Simulation summary

[DFT-r2SCAN] cubic NbC (space group Fm3̄m), point defect Ca_Nb: partial charge on calcium from Bader analysis = 1.26 e, μ(Ca) = 0 μB, defect relaxation volume = 5.0 Å3, minimum Ca-C distance = 2.34 Å
[r2SCAN+rVV10] one Ca adatom on free-standing monolayer h-BN with a tetravacancy (one N and its three neighbours removed) whose 6 rim atoms each hold one H, where it lands: atoms-in-molecules (AIM) charge on Ca = 0.19 e, Hirshfeld spin population of Ca, N↑ − N↓ = 0.03 μB, M_tot = 0.0 μB, shortest Ca-N distance = 2.67 Å
[DFT-r2SCAN] hexagonal TaSi₂ (space group P6₂22), point defect Ca_Ta: partial charge on calcium from Bader analysis = 1.08 e, μ(Ca) = 0 μB, defect relaxation volume = 10.0 Å3, minimum Ca-Si distance = 2.66 Å, minimum Ca-Ta distance = 3.25 Å
[DFT-r2SCAN] wurtzite GaN (space group P63mc), Ca on Ga's site next to interstitial F, charge -2, atom: Ca with 1 F at 2.08 Å and 4 N at 2.23 to 2.34 Å, part of the defect: ground-state q_Bader(Ca) = 1.46 e
[DFT-r2SCAN] beta-Ga₂O₃, Ca_Ga–F_O, charge 0, on the O site with 3 Ga at 1.84 to 1.94 Å and the Ga site with 6 O at 1.94 to 2.07 Å, atom: Ca with 5 O at 2.15 to 2.31 Å and 1 F at 2.25 Å, part of the defect: ground-state q_Bader(Ca) = 1.57 e
[DFT-r2SCAN] tetragonal WSi₂ (space group I4/mmm), calcium diffusion via vacancies, on Si's site, paired with a vacancy of Si: Bader charge on Ca in the most stable configuration = 1.11 e, m_Ca, lowest-energy state = 0.06 μB, defect relaxation volume in the ground state = 8.9 Å3, d_min(Ca-W) in the lowest-energy configuration = 2.59 Å, d_min(Ca-Si) in the lowest-energy configuration = 2.65 Å
[DFT-r2SCAN] fluorite CaF₂, La_Ca–V_Ca, charge -1, atom: Ca with 8 F at 2.25 to 2.41 Å, 3.8 Å from the defect: ground-state q_Bader(Ca) = 1.69 e, Bader charge difference Δq of Ca (defective minus pristine crystal) = 0.00 e